DFT results

[rev-vdW-DF2] surface step CH3CO* + O* → CH2CO* + OH* on the (10-15) face of ruthenium (remark: this method missed its lab check): activation barrier from the separately adsorbed reactants = 1.11 eV